DFT results

formula & case & theory & remark & net spin moment of the cell [μB] & largest spin moment on one atom [μB] \\
\hline
n = 2 Ruddlesden–Popper Sr3Ti2O7 & Ag substituting for Ti, 25% Ag & r²SCAN & doubtful: the moment doesn't fit the electron count, so bands are partly filled on this k-mesh & 0.875 & 0.337 \\